DFT results

Crystal & Space group & Functional & Average volume per atom [Å³/atom] \\
\hline
TiNiPt3Zn3 & Pm & r2SCAN & 14.0 \\
Tl2Ge7S8 & P21/c & vdW-DF3-opt2 & 22.4 \\
NbZr2Si2 & #127 & r2SCAN & 17.8 \\
(CH4)12(CSe2) & C2 & r²SCAN+rVV10 & 9.9 \\